1. tetragonal NaAlZrO$_{4}$ (I-4, tetragonal): DFT-LDA V/N 15.7 Å³/atom
2. rhombohedral ZnCd$_{3}$S$_{2}$Se$_{2}$ (R3m, rhombohedral): HISS theoretical band gap E$_{g}$ 0.78 eV
3. rhombohedral NiAuAl$_{2}$ (R3m, rhombohedral): GGA-PBEsol (remark: without LO-TO splitting) maximum zone-center phonon frequency (no LO-TO splitting) 356 cm-1
4. trigonal CaMg$_{2}$P$_{2}$O$_{8}$ (P-3, trigonal): r2SCAN+D4 (remark: doubtful) direction-averaged hole mass m$_{h}$ (harmonic mean) 4.045 m_e